orthorhombic NbTa2VS8 (space group Pmmm)
functional: PBEsol
density of states N(E) averaged over approximately EF ± 0.4 eV: 0.560 states/eV per atom
spin polarization near EF: 13.41 %
largest atomic spin magnetic moment: 0.677 μ_B

monoclinic VScAs2Br2 (space group Pm)
functional: PBE+D3(BJ)
mean atomic volume: 22.8 Å³ per atom

PbCdSSe (space group P63mc)
functional: PBE
remark: without LO-TO splitting
maximum zone-center phonon frequency (no LO-TO splitting): 209 cm^-1

monoclinic AlGaIn2N4 (space group Pm), -2% uniaxial strain along [001]
functional: PBEsol
calculated VBM–CBM gap: 0.57 eV

NbSeTe (space group P63mc)
functional: PBE+D3(BJ)
mean atomic volume: 23.3 Å³ per atom

tetragonal WSe3 (space group P4/ncc)
functional: r2SCAN+D3(BJ)
calculated VBM–CBM gap: 0.60 eV

NaLiLa2Sn4O12 (space group Pm)
functional: MACE-MPA-0 (machine-learned potential)
remark: without LO-TO splitting
maximum zone-center phonon frequency (no LO-TO splitting): 676 cm^-1

tetragonal Ti2CaSrO6 (space group I-42m), +3% shear strain between [100] and [001]
functional: B3LYP
calculated VBM–CBM gap: 4.14 eV